DFT results

We ran HSE06 on Ba3Tm2O6 (Cmcm) (remark: 4f levels left out) and found that its calculated min. direct gap is 3.91 eV.
When Na3AlF6 (P21/c) is calculated with HSE06, the calculated min. direct gap is 9.43 eV.